DFT results

Zr2NbFe2 (space group Immm) by BEEF-vdW => density of states N(E) averaged over approximately EF ± 0.2 eV 1.051 states/eV per atom
tetragonal YTiVIr₂ (space group I-4m2, #119) by HSE03 => density of states N(E) averaged over approximately EF ± 0.2 eV 0.549 states/eV per atom